Simulation summary

Task: estimate the GFN1-xTB (tight binding) result for Bi6TeSe5 (P3m1, No. 156) (remark: without LO-TO splitting).
Answer: ω_max(Γ) 216 cm-1